Calculated properties

PBE gives SrRu3Ir3As4 (P-6m2) a heat of formation of -0.3 eV atom⁻¹. HSE06 gives cubic Ba2BiTaO6 a heat of formation of -2.6 eV atom⁻¹. rev-vdW-DF2 predicts that GeH3I (Cmc2_1) has a heat of formation of 0.0 eV atom⁻¹. r2SCAN gives Sr2Bi2O5 (Pnma) a heat of formation of -2.1 eV atom⁻¹.